formula, symmetry, case, measured, theory, remark, result
HfZr2S4Se2, P3m1, "La substituting for Hf, 1 in 4", -, r²SCAN+D3(BJ)-ATM, doubtful, substitution energy E_sub 0.97 eV
barium monoaluminate (BaAl2O4), "P6322, hexagonal", -, BaAl2O4 (P63): band gap 5.8 eV (approximate), LDA, -, calculated maximum bandgap in the neighbourhood of the Fermi energy 3.843 eV; calculated energy gap between occupied and unoccupied states 3.843 eV
VSi2O6(001) slab, "C2/c, monoclinic", film 5.0 angstroms in thickness, -, HSE, -, valence band maximum below the vacuum level 7.51 eV
AsS2, "P21, monoclinic", "Co_S (site 3 of 8), 1-in-16 replacement", -, PET-OMat-S (machine-learned potential), doubtful: it includes the strain energy of another functional's geometry, substitution energy E_sub 1.30 eV
VFe4Pt5, "P4/mmm, tetragonal", -, -, SevenNet-l3i5 (machine-learned potential), -, bulk modulus B 222 GPa
Co, P6/mmm, "(0001) surface, 8.0 Å film", "bulk Co (phase not stated): band gap 0 eV (a metal, no gap)", HSE, -, calculated bandgap energy 0.00 eV
IrPt2B2(001) slab, "C2/m, monoclinic", film 10.8 angstroms in thickness, -, vdW-DF, -, "near-Fermi-level density of states (DOS, window half-width ≈ 0.2 eV) 0.363 states/eV per atom"
SrCu3(11-20) slab, "R-3m, rhombohedral", film 8.3 angstroms in thickness, -, r²SCAN+D3(BJ), -, work function φ 3.40 eV